Relaxed structures from a DFT study of W on Si's site at the 90° Shockley partial in Si (Fd-3m)

They can include metastable forms and reference structures, such as a clean host or a free molecule. Learned potentials proposed many of the starting structures, and made any amorphous part.

The defect in the dipole's cell (Si575W), relaxed in r2SCAN:
576
Lattice="18.8433 -18.9121 -0.0004 21.0148 18.9121 -0.0003 0 0 15.3992" pbc="T T T"
Si 16.461 -12.983 0.039
Si 23.083 -12.991 0.046
Si 18.675 -12.197 0.036
Si 25.256 -12.158 0.041
Si 11.934 -9.839 0.026
Si 7.473 -6.648 0.047
Si 9.705 -5.782 0.044
Si 30.741 3.396 0.041
Si 30.726 5.809 0.03
Si 32.956 6.675 0.038
Si 26.258 9.055 0.004
Si 21.786 9.852 0
Si 28.494 9.866 0.027
Si 15.166 12.171 0.03
Si 21.751 12.213 0.035
Si 17.341 12.999 0.033
Si 23.966 13.002 0.045
Si 21.003 -16.15 0.095
Si 16.563 -15.343 0.074
Si 9.695 -3.367 0.066
Si 31.828 -2.923 0.077
Si 5.063 -2.746 0.104
Si 35.37 2.766 0.077
Si 8.647 2.896 0.129
Si 4.337 3.568 0.099
Si 17.241 15.351 0.079
Si 23.866 15.361 0.085
Si 19.417 16.162 0.085
Si 37.958 -0.39 0.154
Si 2.472 0.404 0.18
Si 35.712 0.41 0.189
Si 4.731 -0.391 0.254
Si 31.457 -0.636 0.359
Si 9.087 0.618 0.532
Si 29.269 -0.586 1.341
Si 11.358 0.627 1.427
Si 15.755 -0.395 1.698
Si 26.448 -3.571 1.826
Si 13.153 -3.469 1.826
Si 19.921 -3.535 1.843
Si 15.455 -2.739 1.825
Si 22.163 -2.731 1.845
Si 22.5 -0.387 1.806
Si 18.02 0.396 1.765
Si 24.811 0.377 1.802
Si 18.295 2.745 1.823
Si 25.005 2.732 1.85
Si 11.776 2.908 1.788
Si 20.533 3.549 1.839
Si 13.992 3.595 1.808
Si 14.054 5.933 1.849
Si 15.301 -9.829 1.925
Si 21.95 -9.841 1.922
Si 28.52 -9.798 1.875
Si 17.533 -9.048 1.918
Si 24.147 -9.033 1.915
Si 30.731 -6.777 1.877
Si 17.568 -6.685 1.88
Si 24.173 -6.687 1.879
Si 19.803 -5.895 1.877
Si 26.38 -5.913 1.858
Si 13.088 -5.849 1.879
Si 28.647 -2.833 1.869
Si 27.302 3.456 1.853
Si 20.636 5.908 1.873
Si 27.353 5.852 1.893
Si 29.603 6.644 1.944
Si 16.259 6.705 1.87
Si 22.87 6.698 1.883
Si 9.686 6.798 1.866
Si 16.28 9.049 1.908
Si 29.611 9.046 1.95
Si 22.9 9.062 1.919
Si 11.901 9.815 1.875
Si 25.131 9.849 1.93
Si 18.476 9.855 1.916
Si 17.69 -16.14 2.011
Si 19.889 -15.348 2.012
Si 13.102 -13.003 1.966
Si 19.786 -12.992 1.968
Si 15.326 -12.199 1.958
Si 21.984 -12.197 1.964
Si 10.818 -9.016 1.952
Si 10.829 -6.613 1.957
Si 32.912 -5.975 1.962
Si 6.317 -5.882 1.978
Si 32.849 -3.644 2.027
Si 6.242 -3.51 2.016
Si 34.985 -2.761 2.01
Si 8.464 -2.646 2.028
Si 31.985 2.671 1.976
Si 5.436 2.769 2.035
Si 34.196 3.537 1.988
Si 7.566 3.659 2.042
Si 7.508 5.991 1.972
Si 18.437 12.209 1.955
Si 25.105 12.221 1.964
Si 20.635 13.005 1.964
Si 20.528 15.361 2.006
Si 22.725 16.154 2.017
Si 1.4 -0.398 2.1
Si 34.663 -0.408 2.131
Si 39.004 0.411 2.088
Si 32.407 0.33 2.237
Si 5.8 0.422 2.204
Si 8.081 -0.31 2.392
Si 12.379 -0.302 3.421
W 28.54 0.318 3.493
Si 14.675 0.406 3.596
Si 12.028 -2.643 3.742
Si 19.1 -0.398 3.694
Si 26.051 -0.443 3.675
Si 21.361 0.405 3.701
Si 15.003 2.75 3.724
Si 17.226 3.54 3.75
Si 10.774 3.757 3.738
Si 18.64 -9.841 3.848
Si 25.225 -9.827 3.845
Si 27.421 -9.05 3.802
Si 14.178 -9.035 3.846
Si 20.855 -9.048 3.843
Si 14.205 -6.657 3.808
Si 20.891 -6.689 3.806
Si 27.42 -6.729 3.789
Si 29.635 -6.046 3.795
Si 16.459 -5.896 3.799
Si 23.108 -5.888 3.802
Si 29.642 -3.737 3.784
Si 16.561 -3.534 3.756
Si 23.226 -3.531 3.774
Si 18.823 -2.748 3.758
Si 25.455 -2.744 3.76
Si 28.486 2.739 3.826
Si 21.623 2.757 3.759
Si 23.886 3.543 3.764
Si 17.327 5.897 3.789
Si 23.978 5.907 3.804
Si 10.78 6.061 3.779
Si 12.999 6.739 3.777
Si 19.542 6.699 3.8
Si 26.23 6.677 3.813
Si 13.001 9.059 3.798
Si 19.571 9.058 3.836
Si 26.259 9.059 3.849
Si 15.195 9.838 3.837
Si 21.786 9.851 3.846
Si 21.003 -16.152 3.945
Si 16.547 -15.349 3.928
Si 16.453 -12.988 3.89
Si 23.081 -12.993 3.895
Si 18.67 -12.201 3.887
Si 25.255 -12.161 3.891
Si 11.94 -9.827 3.876
Si 7.475 -6.65 3.898
Si 9.707 -5.782 3.894
Si 9.697 -3.367 3.916
Si 31.729 -2.79 3.91
Si 35.349 2.759 3.934
Si 30.804 3.449 3.883
Si 4.337 3.567 3.949
Si 30.745 5.848 3.875
Si 32.971 6.693 3.888
Si 28.496 9.863 3.877
Si 15.16 12.173 3.879
Si 21.751 12.212 3.883
Si 17.335 13.003 3.884
Si 23.966 13.001 3.893
Si 17.233 15.356 3.929
Si 23.866 15.361 3.934
Si 19.41 16.163 3.937
Si 5.063 -2.746 3.953
Si 31.01 -0.507 4.006
Si 37.928 -0.392 4.02
Si 2.472 0.403 4.033
Si 8.648 2.896 3.979
Si 4.731 -0.391 4.105
Si 35.662 0.4 4.064
Si 9.091 0.618 4.382
Si 11.363 0.628 5.275
Si 15.753 -0.393 5.546
Si 24.732 0.372 5.531
Si 28.638 -0.715 5.562
Si 22.448 -0.387 5.61
Si 18.018 0.395 5.61
Si 11.778 2.909 5.637
Si 28.519 -9.801 5.723
Si 30.732 -6.795 5.721
Si 17.562 -6.691 5.729
Si 24.155 -6.708 5.735
Si 26.361 -5.953 5.722
Si 19.795 -5.9 5.725
Si 13.088 -5.849 5.729
Si 26.419 -3.62 5.701
Si 13.153 -3.469 5.676
Si 19.907 -3.54 5.687
Si 15.455 -2.738 5.674
Si 22.144 -2.734 5.684
Si 18.293 2.745 5.671
Si 24.988 2.729 5.677
Si 20.53 3.549 5.684
Si 27.269 3.516 5.717
Si 13.994 3.595 5.657
Si 14.055 5.933 5.697
Si 20.635 5.909 5.721
Si 27.338 5.891 5.746
Si 16.26 6.704 5.718
Si 22.868 6.7 5.73
Si 9.686 6.795 5.715
Si 11.904 9.802 5.723
Si 13.084 -13.019 5.82
Si 19.782 -12.996 5.818
Si 15.313 -12.211 5.81
Si 21.98 -12.204 5.814
Si 21.942 -9.851 5.773
Si 15.293 -9.838 5.776
Si 17.526 -9.055 5.768
Si 10.818 -9.016 5.804
Si 24.139 -9.05 5.768
Si 10.829 -6.612 5.808
Si 6.317 -5.882 5.827
Si 32.892 -5.945 5.789
Si 32.812 -3.598 5.827
Si 28.662 -3.02 5.761
Si 31.931 2.656 5.847
Si 34.163 3.516 5.848
Si 7.507 5.989 5.822
Si 29.603 6.64 5.799
Si 16.279 9.049 5.754
Si 29.613 9.044 5.804
Si 22.899 9.064 5.767
Si 18.476 9.855 5.765
Si 25.13 9.85 5.778
Si 18.436 12.21 5.802
Si 25.105 12.221 5.812
Si 20.634 13.003 5.812
Si 17.687 -16.143 5.859
Si 19.886 -15.351 5.861
Si 6.244 -3.511 5.865
Si 34.958 -2.752 5.85
Si 8.466 -2.646 5.877
Si 1.398 -0.4 5.949
Si 34.469 -0.424 5.941
Si 39 0.409 5.936
Si 5.437 2.768 5.885
Si 7.567 3.658 5.892
Si 20.527 15.359 5.853
Si 22.724 16.153 5.865
Si 32.092 0.271 5.995
Si 5.803 0.421 6.053
Si 8.084 -0.31 6.241
Si 12.38 -0.302 7.271
Si 14.676 0.407 7.446
Si 19.097 -0.399 7.541
Si 25.609 -0.409 7.537
Si 21.357 0.407 7.544
Si 27.832 0.351 7.483
Si 27.421 -6.751 7.648
Si 16.455 -5.9 7.649
Si 16.557 -3.537 7.605
Si 23.185 -3.545 7.62
Si 25.401 -2.763 7.613
Si 18.82 -2.75 7.608
Si 12.028 -2.643 7.592
Si 28.369 2.672 7.628
Si 15.002 2.75 7.574
Si 21.617 2.759 7.606
Si 17.226 3.538 7.599
Si 23.88 3.542 7.606
Si 10.776 3.757 7.588
Si 17.327 5.895 7.637
Si 23.975 5.909 7.65
Si 10.781 6.061 7.628
Si 13.001 6.736 7.628
Si 19.541 6.699 7.649
Si 13.002 9.056 7.649
Si 16.448 -12.994 7.739
Si 23.079 -12.997 7.745
Si 18.665 -12.207 7.736
Si 25.253 -12.167 7.742
Si 11.928 -9.846 7.727
Si 18.634 -9.847 7.698
Si 25.222 -9.836 7.697
Si 20.848 -9.056 7.693
Si 27.419 -9.068 7.656
Si 14.168 -9.047 7.697
Si 14.199 -6.665 7.658
Si 20.877 -6.698 7.657
Si 7.475 -6.648 7.748
Si 29.649 -6.114 7.661
Si 23.089 -5.899 7.654
Si 9.707 -5.781 7.745
Si 29.673 -3.824 7.688
Si 30.715 3.377 7.749
Si 30.71 5.797 7.737
Si 26.222 6.694 7.673
Si 32.944 6.665 7.741
Si 19.571 9.058 7.684
Si 26.254 9.071 7.703
Si 15.192 9.848 7.676
Si 21.786 9.851 7.695
Si 28.495 9.866 7.729
Si 15.153 12.188 7.708
Si 21.751 12.212 7.731
Si 17.33 13.007 7.728
Si 23.966 13 7.742
Si 21.002 -16.154 7.793
Si 16.542 -15.355 7.774
Si 9.697 -3.366 7.766
Si 31.769 -2.88 7.805
Si 5.064 -2.747 7.802
Si 37.878 -0.396 7.834
Si 35.341 2.754 7.778
Si 8.649 2.895 7.829
Si 4.336 3.564 7.798
Si 17.223 15.361 7.769
Si 23.867 15.36 7.781
Si 19.402 16.164 7.777
Si 2.475 0.402 7.877
Si 35.585 0.386 7.857
Si 4.734 -0.392 7.953
Si 31.249 -0.603 8.117
Si 9.093 0.618 8.233
Si 11.365 0.628 9.127
Si 29.038 -0.642 9.168
Si 15.754 -0.394 9.397
Si 26.42 -3.605 9.537
Si 13.153 -3.47 9.525
Si 19.896 -3.544 9.543
Si 28.632 -2.921 9.537
Si 15.455 -2.739 9.524
Si 22.128 -2.74 9.543
Si 22.368 -0.387 9.499
Si 18.019 0.395 9.463
Si 24.603 0.417 9.477
Si 18.292 2.745 9.522
Si 24.96 2.758 9.542
Si 11.779 2.909 9.488
Si 20.529 3.549 9.536
Si 13.995 3.595 9.509
Si 15.293 -9.838 9.626
Si 21.943 -9.85 9.623
Si 28.521 -9.808 9.578
Si 17.524 -9.055 9.618
Si 24.139 -9.047 9.617
Si 30.747 -6.818 9.592
Si 17.557 -6.692 9.58
Si 24.158 -6.704 9.581
Si 13.087 -5.85 9.579
Si 19.789 -5.903 9.577
Si 26.364 -5.941 9.565
Si 27.258 3.505 9.554
Si 14.055 5.934 9.55
Si 20.634 5.909 9.571
Si 27.332 5.881 9.593
Si 16.261 6.705 9.564
Si 22.866 6.699 9.58
Si 9.687 6.79 9.568
Si 16.279 9.05 9.595
Si 22.898 9.064 9.616
Si 11.909 9.785 9.584
Si 18.476 9.854 9.612
Si 25.127 9.856 9.632
Si 18.435 12.209 9.647
Si 17.685 -16.144 9.704
Si 19.884 -15.353 9.708
Si 13.088 -13.015 9.669
Si 19.781 -12.997 9.666
Si 15.315 -12.208 9.659
Si 21.98 -12.203 9.664
Si 10.815 -9.019 9.654
Si 10.828 -6.615 9.657
Si 32.915 -5.981 9.653
Si 6.317 -5.882 9.678
Si 32.858 -3.648 9.711
Si 6.243 -3.51 9.715
Si 34.985 -2.758 9.713
Si 8.465 -2.646 9.727
Si 31.95 2.663 9.699
Si 5.437 2.767 9.733
Si 34.173 3.525 9.694
Si 7.567 3.656 9.742
Si 7.507 5.986 9.673
Si 29.594 6.637 9.653
Si 29.61 9.041 9.654
Si 25.103 12.225 9.664
Si 20.633 13.004 9.659
Si 20.526 15.361 9.695
Si 22.724 16.152 9.709
Si 1.385 -0.401 9.78
Si 34.589 -0.413 9.845
Si 38.98 0.405 9.754
Si 5.803 0.421 9.902
Si 32.301 0.313 9.979
Si 8.084 -0.31 10.09
Si 12.384 -0.302 11.123
Si 28.044 0.316 11.15
Si 25.751 -0.398 11.329
Si 14.682 0.406 11.301
Si 12.029 -2.643 11.443
Si 19.075 -0.398 11.409
Si 21.321 0.412 11.43
Si 15.004 2.75 11.426
Si 10.775 3.754 11.439
Si 18.638 -9.841 11.548
Si 25.225 -9.83 11.546
Si 27.422 -9.057 11.504
Si 14.17 -9.044 11.547
Si 20.853 -9.049 11.542
Si 14.199 -6.664 11.509
Si 20.884 -6.691 11.506
Si 27.424 -6.738 11.492
Si 29.642 -6.06 11.492
Si 16.453 -5.9 11.5
Si 23.099 -5.889 11.501
Si 29.652 -3.755 11.478
Si 16.553 -3.537 11.458
Si 23.203 -3.533 11.468
Si 18.814 -2.75 11.464
Si 25.424 -2.742 11.45
Si 28.399 2.661 11.45
Si 21.607 2.762 11.465
Si 17.227 3.54 11.451
Si 23.867 3.554 11.474
Si 17.327 5.898 11.487
Si 23.969 5.916 11.507
Si 10.781 6.058 11.481
Si 13.001 6.733 11.485
Si 19.543 6.698 11.501
Si 26.221 6.69 11.521
Si 13.005 9.052 11.512
Si 19.571 9.057 11.534
Si 15.202 9.827 11.53
Si 21.786 9.849 11.547
Si 21.002 -16.153 11.64
Si 16.553 -15.346 11.624
Si 16.456 -12.986 11.588
Si 23.081 -12.995 11.595
Si 18.671 -12.201 11.585
Si 25.254 -12.163 11.591
Si 11.93 -9.843 11.577
Si 7.474 -6.648 11.598
Si 9.706 -5.782 11.594
Si 9.697 -3.366 11.616
Si 31.783 -2.893 11.65
Si 35.357 2.763 11.628
Si 30.73 3.388 11.595
Si 4.336 3.565 11.647
Si 30.719 5.803 11.585
Si 32.95 6.67 11.589
Si 26.253 9.068 11.553
Si 28.494 9.866 11.578
Si 15.174 12.157 11.566
Si 21.75 12.211 11.58
Si 17.343 12.999 11.581
Si 23.964 13.001 11.594
Si 17.248 15.352 11.625
Si 23.864 15.361 11.631
Si 19.421 16.162 11.631
Si 5.061 -2.746 11.65
Si 37.943 -0.392 11.698
Si 2.464 0.401 11.716
Si 35.691 0.406 11.733
Si 8.648 2.895 11.68
Si 4.726 -0.392 11.796
Si 31.332 -0.609 11.993
Si 9.091 0.617 12.083
Si 29.091 -0.611 12.983
Si 11.362 0.627 12.976
Si 15.754 -0.394 13.257
Si 22.435 -0.385 13.332
Si 18.018 0.397 13.333
Si 24.702 0.403 13.29
Si 11.779 2.908 13.338
Si 28.521 -9.802 13.426
Si 30.733 -6.776 13.434
Si 17.563 -6.688 13.43
Si 24.168 -6.692 13.429
Si 19.796 -5.898 13.426
Si 26.374 -5.921 13.41
Si 13.088 -5.849 13.429
Si 26.446 -3.582 13.378
Si 13.153 -3.469 13.377
Si 19.907 -3.539 13.391
Si 28.661 -2.886 13.376
Si 15.455 -2.739 13.378
Si 22.144 -2.734 13.389
Si 18.291 2.746 13.377
Si 24.984 2.751 13.385
Si 20.529 3.549 13.397
Si 27.28 3.491 13.385
Si 13.995 3.592 13.36
Si 14.057 5.93 13.403
Si 20.634 5.909 13.426
Si 27.342 5.87 13.433
Si 16.261 6.703 13.419
Si 22.868 6.699 13.44
Si 9.686 6.795 13.417
Si 11.901 9.815 13.431
Si 13.097 -13.007 13.517
Si 19.787 -12.992 13.516
Si 15.323 -12.203 13.508
Si 21.985 -12.198 13.513
Si 15.298 -9.832 13.475
Si 21.949 -9.843 13.472
Si 17.529 -9.051 13.468
Si 10.816 -9.018 13.503
Si 24.145 -9.037 13.465
Si 10.829 -6.614 13.507
Si 32.925 -6.002 13.495
Si 6.315 -5.881 13.527
Si 32.88 -3.679 13.542
Si 31.968 2.671 13.546
Si 34.187 3.534 13.544
Si 7.507 5.989 13.522
Si 29.599 6.639 13.499
Si 16.282 9.048 13.456
Si 29.611 9.043 13.502
Si 22.898 9.063 13.471
Si 25.129 9.85 13.484
Si 18.479 9.852 13.465
Si 18.44 12.206 13.502
Si 25.103 12.222 13.515
Si 20.637 13.003 13.512
Si 17.696 -16.139 13.555
Si 19.892 -15.347 13.558
Si 6.24 -3.509 13.564
Si 34.998 -2.762 13.555
Si 8.463 -2.646 13.576
Si 1.407 -0.398 13.641
Si 39.017 0.413 13.621
Si 5.434 2.768 13.583
Si 7.565 3.658 13.591
Si 20.532 15.359 13.553
Si 22.728 16.153 13.565
Si 34.653 -0.408 13.681
Si 5.795 0.421 13.75
Si 32.391 0.331 13.811
Si 8.079 -0.31 13.938
Si 12.376 -0.303 14.973
Si 28.087 0.331 14.975
Si 25.798 -0.388 15.192
Si 14.671 0.405 15.151
Si 27.429 -6.726 15.338
Si 29.638 -6.02 15.35
Si 16.459 -5.897 15.35
Si 23.106 -5.882 15.35
Si 29.662 -3.703 15.342
Si 16.563 -3.534 15.309
Si 23.217 -3.524 15.316
Si 18.828 -2.747 15.315
Si 25.44 -2.73 15.293
Si 12.026 -2.644 15.293
Si 19.119 -0.398 15.26
Si 21.392 0.402 15.282
Si 15.002 2.748 15.277
Si 28.414 2.67 15.296
Si 21.629 2.756 15.316
Si 17.224 3.541 15.303
Si 23.894 3.534 15.328
Si 10.774 3.756 15.288
Si 17.326 5.897 15.341
Si 10.78 6.061 15.329
Si 12.999 6.741 15.329
Si 18.643 -9.837 15.397
Si 25.228 -9.824 15.395
Si 14.174 -9.041 15.396
Si 20.858 -9.045 15.392
Si 27.425 -9.048 15.352
Si 14.203 -6.66 15.358
Si 20.892 -6.686 15.355
Si 23.981 5.901 15.359
Si 19.541 6.7 15.353
Si 26.234 6.669 15.37
Si 13.001 9.062 15.352
Si 19.571 9.059 15.387
Si 15.198 9.837 15.386
